We ran vdW-DF-C09 on FeSeS [No. 31] (under +0.75% shear between [010] and [001]) and found that its strain energy is 0.350 meV per atom and its τ_shear is 0.994 GPa.
We ran r2SCAN on AlInN2 [No. 156] (+0.8% uniaxial strain parallel to [1-100]) and found that its strain energy is 0.652 meV per atom and its σ (uniaxial, tension positive) is 1.784 GPa.